DFT results

r²SCAN run on Ti3TaAl2N2 (space group P-3m1), P-3m1 ordered phase, 0% dissimilar pairs finished: mass density = 6.371 g/cm^3, mean nearest-neighbour distance = 2.287 Å, a = 2.971 Å, c = 27.72 Å
HSE06 run on RbTlSc2S4 (space group P-6m2) finished: computed energy band gap = 2.18 eV
r²SCAN run on W2Ru4IrPt (space group C2), C2 ordering finished: computed energy band gap = 0.00 eV
GGA-PBEsol run on TiCuB (space group P-3m1), -3% biaxial strain in the (0001) plane finished: volume = 11.0 Å^3/atom
r²SCAN+D3(BJ) run on C28H30O2S2 (space group P-1) finished: lowest ω_opt(Γ) (< 0 if imaginary) = 36.83 cm⁻¹
LDA run on Li9BiSb2 (space group Immm), +1.5% equibiaxial strain in (001), other strain components zero finished: hole effective mass (harmonic mean over directions) = 0.265 m_0
GGA-PBEsol run on Li2SnSTe2 (space group P3m1) finished: volume = 22.8 Å^3/atom
rVV10 run on alpha-tetrathiafulvalene (C6H4S4) (space group P2_1/c), under an applied pressure of 6 GPa finished: lowest ω_opt(Γ) (< 0 if imaginary) = 60.89 cm⁻¹
rev-vdW-DF2 run on GaSeTe (space group P1) finished: heat of formation = -0.26 eV per atom
GGA-PBEsol run on PdAgZnAl (space group F-43m) finished: volume = 14.6 Å^3/atom
rev-vdW-DF2 run on RhTeBr (space group P3m1) finished: hole effective mass (harmonic mean over directions) = 1.020 m_0, Hill shear modulus = 16.10 GPa, E_Hill = 41.52 GPa, elastic modulus C11 = 94.14 GPa, elastic modulus C12 = 33.80 GPa
WC run on Na2HgSnCl6 (space group R3) finished: conduction-band effective mass = 0.73 m_0
PET-OMat-S (machine-learned potential) run on Sr2Ir4InGe3 (space group P-4m2) finished: heat of formation = -0.52 eV per atom
GGA-PBEsol run on Cr2ZrTi2CP4 (space group Imm2) finished: density of electronic states g(E) within roughly 0.2 eV on either side of the Fermi level = 0.621 states/eV per atom, spin polarization near the Fermi level = -5.50 %, maximum local spin moment = 1.507 μ_B
WC run on Rb2CdPbTe4 (space group I-42m) (remark: doubtful: it includes the strain energy of another functional's geometry) finished: heat of formation = -0.54 eV per atom
LDA run on C18H15ClF3NO (space group P1) finished: conduction-band effective mass = 1.99 m_0
HSE12 run on Ni5GaP (space group P4/mmm) finished: volume = 11.1 Å^3/atom
GGA-PBEsol run on ZnAuAg3 (space group Cm), Cm order with 100% unlike pairs finished: volume = 16.2 Å^3/atom
PET-OMat-S (machine-learned potential) run on Co4Al3Si (space group P4/mmm) (remark: without LO-TO splitting) finished: highest Γ-point phonon frequency = 394 cm⁻¹
HSE06 run on Ta2Mn4FeIr (space group Pm) (remark: not the ground state; doubtful: it includes the strain energy of another functional's geometry) finished: heat of formation = 0.32 eV per atom
optPBE-vdW run on LuHfTi2N4 (space group P2/m) (remark: doubtful: it includes the strain energy of another functional's geometry) finished: heat of formation = -1.84 eV per atom
HSE06 run on ZnGeO3 (space group R-3c), on the lattice of ZnSnO3 finished: conduction-band effective mass = 0.17 m_0
LDA run on HfIr2VO8 (space group C222) finished: computed energy band gap = 0.00 eV
r²SCAN run on Mo3Co3Ag2 (space group Pmm2) (remark: doubtful) finished: heat of formation = 0.55 eV per atom